{"compound": "Sr2AsCl", "space_group": "R-3m, rhombohedral", "system": "+3% biaxial strain in the (0001) plane", "method": "LDA", "remark": "without LO-TO splitting", "highest-frequency Γ mode without LO–TO splitting [cm⁻¹]": 157}